{"formula": "orthorhombic Hf3Li2ON4", "sg": "Immm, No. 71", "xc": "r2SCAN meta-GGA", "volumetric mass density [g/cm³]": 9.42, "energy relative to competing phases [meV atom⁻¹]": 13, "cohesive energy of the solid [eV atom⁻¹]": 6.44}
{"formula": "rhombohedral AlNa2RbH6", "sg": "R3, No. 146", "xc": "GGA-PBEsol", "total magnetic moment per atom [μ_B/atom]": 0.00}
{"formula": "tetragonal Ga4La", "sg": "I4/mmm, No. 139", "xc": "GGA-PBEsol", "intrinsic resistivity at 300 K [μΩ-cm]": 23.5}
{"formula": "tetragonal Cu3AsSe4", "sg": "I-42m, No. 121", "xc": "isotropic Eliashberg theory in PBEsol", "isotropic Migdal–Eliashberg critical temperature [K]": 0.0}
{"formula": "NaSrAu4", "sg": "Imm2", "xc": "GGA-PBEsol", "volume per atom [Å³/atom]": 22.6}
{"formula": "Mg2ZnAsN", "sg": "P4/mmm", "xc": "r2SCAN meta-GGA", "volumetric mass density [g/cm³]": 4.62}
{"formula": "rhombohedral Y2SiCl2", "sg": "R-3m, No. 166", "case": "temperature: 600, doping: 20", "xc": "r²SCAN with spin-orbit coupling", "transport effective mass of electrons for n = 10²⁰ cm⁻³ at 600 K [mₑ]": 0.36, "peak thermoelectric power factor (PF) for electrons at 600 K with a constant relaxation time of 10 fs [μW/(cm K²)]": 52.3, "(S²σ)_max for electron doping along the highest-PF axis (CRTA, τ = 10 fs, T = 600 K) [μW/(cm K²)]": 78.4, "p-type conductivity mass at 600 K and a doping level of 10²⁰ cm⁻³ [mₑ]": 1.12, "p-type PF_max (600 K, τ = 10 fs) [μW/(cm K²)]": 25.7, "maximum p-type power factor along the best axis at 600 K (τ = 10 fs) [μW/(cm K²)]": 38.6}
{"formula": "1T-HfS2", "sg": "P-3m1", "xc": "HSE06 hybrid DFT", "calculated minimum direct energy gap [eV]": 2.78}